1. 1L-SnSe<sub>2</sub>/VS<sub>2</sub> interface: r²SCAN+rVV10 unrelaxed work of separation 0.269 J/m², spacing 3.29 Å, work function of the contact 5.67 eV, change of vacuum level on adding the sheet -0.165 eV
2. Cmc21 Zn2PN3(100) on R-3m CdCN2(01-12): r²SCAN+rVV10 work of separation 0.847 J/m², shortest distance across 2.11 Å, interface dipole 0.524 eV
3. ordered ZnTe<sub>0.125</sub>Se<sub>0.875</sub> in P-4m2, tetragonal, carriers: electrons: HSE least vertical distance from the electrons' band to the next, near its edge, in HSE06, up to 5 eV 1.29 eV
4. MoTeSe on Mo0.75W0.25Te2: r²SCAN+rVV10 with HSE06 band edges (remark: this method failed a lab check: barrier for holes) hole barrier from the lower sheet into the upper 0.694 eV